4H-SiC (P63mc, no. 186), pair made of aluminum on the silicon site and chlorine on the carbon site, 4H polytype, charge -2, on the C site with 4 Si at 1.88 to 1.90 Å and the Si site with 4 C at 1.88 to 1.89 Å, atom: Si with 3 C at 1.85 Å and 3 Si at 2.47 to 2.49 Å, 2.6 Å from the defect; HSE06 ΔSCF on r²SCAN geometries (remark: such values missed their lab check; the frozen core may make Si's shifts 10 to 20% too large); Si 2p core-level shift relative to the same site in the perfect crystal -1.78 eV; Si 2p core-level shift with respect to the site-averaged pristine bulk value -1.76 eV
HfO2/SiO2/Si0.75Ge0.25(001) (channel strained to Si), Si atom (bonded to 3 Si at 2.34 to 2.42 Å; 2.3 Å from the defect's centre; 3.1 Å into the Si0.75Ge0.25 from the Si0.75Ge0.25/SiO2 interface at the channel's upper face) at a Si vacancy (charge -1; spin moment 1 μB; 1.7 Å into the Si0.75Ge0.25 from the Si0.75Ge0.25/SiO2 interface at the channel's upper face) in a stack; r²SCAN ΔSCF on HSE06 geometries (remark: atoms' shifts narrowly missed their lab check; one small model of the interface; the alloy is an ordered stand-in; the mean of any spin-split line; atoms move off their sites; includes a move of the unpaired electrons, which photoemission may not show; the frozen core made Si's shifts 12% too large in test molecules); ΔBE (Si 2p, same atom, with defect minus without) -0.95 eV